First-principles data

| Compound | Case | Theory | Remark | Adsorption free energy in the harmonic approximation at 200 °C and 10 Pa [eV] | Adsorption free energy in the harmonic approximation at 300 °C and 10 Pa [eV] | Adsorption free energy in the harmonic approximation at 400 °C and 10 Pa [eV] |
|---|---|---|---|---|---|---|
| MoO2I2 adsorbed on Mo(111) | - | RPBE//rev-vdW-DF2 | the same calculation in rev-vdW-DF2 missed its lab check on binding energies; a bond is so stretched that an adsorbate may be little more than its pieces; some starts fell apart, so it may be short-lived | -3.81 | -3.51 | -3.22 |
| HN(CH<sub>3</sub>)<sub>2</sub>/NbSi<sub>2</sub>(10-12) (Si-terminated) | - | r²SCAN+rVV10//rev-vdW-DF2 | the same calculation in rev-vdW-DF2 missed its lab check on binding energies | 0.02 | 0.27 | 0.52 |
| surface-bound CO<sub>2</sub> on silicon-terminated tetragonal WSi<sub>2</sub>(112) | - | r²SCAN+rVV10//rev-vdW-DF2 | the same calculation in rev-vdW-DF2 missed its lab check on binding energies | 0.09 | 0.35 | 0.60 |
| HEtCp molecule adsorbed on the (0001) surface of ruthenium | EtCpH: 1-ethylcyclopentadiene | rev-vdW-DF2 | this method missed its lab check on binding energies | -1.08 | -0.78 | -0.49 |
| molecularly adsorbed cyclohexa-1,3-diene on iridium (211) | chd: 1,3-cyclohexadiene | RPBE//rev-vdW-DF2 | the same calculation in rev-vdW-DF2 missed its lab check on binding energies | -0.65 | -0.36 | -0.08 |
| ring fragment cyclo[CH<sub>2</sub>CH<sub>2</sub>CH<sub>2</sub>CH<sub>2</sub>CHCH] adsorbed on the Si-terminated Mo<sub>3</sub>Si(110) facet | - | r²SCAN+rVV10//rev-vdW-DF2 | the same calculation in rev-vdW-DF2 missed its lab check on binding energies | 0.53 | 0.77 | 1.01 |
| RuCp2 adsorbed on Al-terminated RuAl(100) | - | optB88-vdW//rev-vdW-DF2 | the same calculation in rev-vdW-DF2 missed its lab check on binding energies | 0.56 | 0.80 | 1.03 |
| SiCl<sub>2</sub>_ads on tungsten (110) | - | rev-vdW-DF2 | this method missed its lab check on binding energies; some starts fell apart, so it may be short-lived | -1.77 | -1.51 | -1.25 |
| MoBr4 adsorbed on Si-terminated hexagonal MoSi2(10-11) | - | rev-vdW-DF2 | this method missed its lab check on binding energies; the surface itself rearranges | -1.78 | -1.48 | -1.18 |
| CH<sub>3</sub>N(CH<sub>3</sub>)CH<sub>2</sub>CHCH<sub>2</sub> adsorbed on the Ni/Si-terminated NiSi(111) surface | - | optB88-vdW//rev-vdW-DF2 | the same calculation in rev-vdW-DF2 missed its lab check on binding energies | -0.78 | -0.46 | -0.13 |
| CH<sub>3</sub>CCH_ads on rhodium (211) | - | rev-vdW-DF2 | this method missed its lab check on binding energies | -1.78 | -1.51 | -1.24 |
| surface-bound BH<sub>2</sub>N(C(CH<sub>3</sub>)(NCH(CH<sub>3</sub>)<sub>2</sub>))(CH(CH<sub>3</sub>)<sub>2</sub>) on the Cu(111) slab | - | r²SCAN+rVV10//rev-vdW-DF2 | the same calculation in rev-vdW-DF2 missed its lab check on binding energies | -0.07 | 0.25 | 0.57 |
| HCHO adsorbed on the Al/Ir-terminated IrAl(110) surface | - | r²SCAN+rVV10//rev-vdW-DF2 | the same calculation in rev-vdW-DF2 missed its lab check on binding energies | -0.23 | 0.03 | 0.30 |
| SiF<sub>4</sub> adsorbed on CsCl-type RuSi(110) with Ru/Si termination | - | r²SCAN+rVV10//rev-vdW-DF2 | the same calculation in rev-vdW-DF2 missed its lab check on binding energies | 0.80 | 1.01 | 1.21 |
| AlH<sub>2</sub>I on Al-terminated gamma-TiAl(110) | - | optB88-vdW//rev-vdW-DF2 | the same calculation in rev-vdW-DF2 missed its lab check on binding energies; a bond is so stretched that an adsorbate may be little more than its pieces | -0.84 | -0.57 | -0.30 |
| cyclo[C(CH3)(SiI3)CHCHCHCH] adsorbed on Si-terminated PtSi(011) (axes b < a < c) | - | optB88-vdW//rev-vdW-DF2 | the same calculation in rev-vdW-DF2 missed its lab check on binding energies | -0.30 | 0.03 | 0.36 |